Compound; Symmetry; Case; Theory; Result
copper molybdenum telluride Cu3MoTe4; P-43m, no. 215; -; r2SCAN+rVV10; formation energy -0.11 eV atom⁻¹
Ga2GeTe(102) slab; I-42d, no. 122; -; r²SCAN; surface formation energy 0.63 J/m^2
C4H4N8; P2_1/c, no. 14; -; r²SCAN; electronic dielectric permittivity ε_el (r2SCAN meta-GGA) 2.91
Sc2Co intermetallic; I4/mcm, no. 140; -; PBEsol; computed electronic band gap 0.00 eV
chromium titanium selenide CrTiSe4; P2/m, no. 10; -; r²SCAN; magnetic moment per atom 0.40 μB per atom
CaSbO2Cl; P21/m; -; r2SCAN+rVV10; magnetic moment per atom 0.00 μB per atom
scandium chromium titanium oxide Sc2Cr2TiO8; C2/m, no. 12; -; r²SCAN; formation energy -3.17 eV atom⁻¹
ferrous oxide; C2/c, no. 15; start: HSE06; spin-polarised G0W0@HSE06 (with PBEsol+U's spin-orbit coupling added); "HSE06+G0W0 band gap with spin-orbit coupling 2.39 eV; splitting between majority- and minority-spin CBMs (HSE06-based G0W0, SOC included) 0.00 eV; energy of the lowest unoccupied d state above the CBM (G0W0 on HSE06, with SOC) 1.17 eV"